First-principles data

When the (0001) surface of Mn2Ga2Sn (space group P-3m1) (5.0 Å film) is calculated with vdW-DF-C09 (remark: doubtful: it includes the strain energy of another functional's geometry), the E_surf is 1.6 J/m². We ran HSE12 on the (100) surface of Fe3Al2B2 (space group Cmmm) (5.8 Å film) and found that its density of states within about 0.2 eV of the Fermi energy is 0.209 states/eV per atom, its spin polarisation of the electronic states near the Fermi level is 8.38 % and its maximum spin magnetic moment on a single atom is 2.867 μB. We ran r2SCAN on a (111)-cut slab of K2TcCl6 (approximately 11 Å thick) and found that its density of states within about 0.2 eV of the Fermi energy is 1.366 states/eV per atom. We ran r2SCAN on Hf2Nb3MoN6 (space group No. 38) and found that its density of states within about 0.4 eV of the Fermi energy is 0.326 states/eV per atom. We ran r2SCAN on ScIrGa2 (space group P21/m) and found that its length of lattice vector a is 4.203 angstrom and its unit-cell edge length c is 5.251 angstrom. We ran PBEsol on a Pd4Ag3Ga(100) slab (space group No. 139) (d_slab = 6.2 Å) and found that its work function φ is 4.9 eV. We ran PBEsol on a neutral hafnium-site vacancy (V_Hf) (next to 4 Au, 6 Hf and 3 Zn) in Hf4AuZn3 (space group No. 25) (32-atom supercell, referenced to the pure elements) and found that its E_f is 2.5 eV. When a neutral antimony-site vacancy (V_Sb) (site 4 of 4) in InGa6Sb7 (space group No. 1) (28 atoms per supercell) is calculated with HSE06, the theoretical E_LUMO − E_HOMO is 0.000 eV. We ran optB88-vdW on Ni2CuAl4 (space group R-3m) and found that its density of states within about 0.2 eV of the Fermi energy is 0.340 states/eV per atom. When SmMoO4 (space group No. 141) is calculated with r2SCAN, the formation energy from the elements is -2.8 eV per atom. When a 2D form of AuPS2 (space group No. 6) (3-layer slab) is calculated with HSE06+D3, the cleavage energy is 0.3 J/m². We ran HSE06 on a W4AlSe8(001) slab (space group No. 216) (d_slab = 10.1 Å) and found that its theoretical band gap is 0.0 eV. When a substitutional scandium impurity at the indium site (Sc_In) in wolframite InTaO4 (space group No. 13) (1 in every 4 substituted) is calculated with GW (G₀W₀@r2SCAN), the theoretical widest band gap in the vicinity of the Fermi level is 5.529 eV and the theoretical E_LUMO − E_HOMO is 5.529 eV. We ran PBEsol on CdSn8 (space group I4/mmm) and found that its density of states within about 0.4 eV of the Fermi energy is 0.514 states/eV per atom. When KTlInTiCl6 (space group R3) is calculated with PBEsol+DMFT, the max. long-lived d moment (PM state) is 0.995 μB and the largest instantaneous d-electron local moment is 1.400 μB. When a substitutional aluminum impurity at the palladium site (Al_Pd) in L12 VPd3 (1 in every 24 substituted) is calculated with PBEsol, the substitutional energy is -1.0 eV.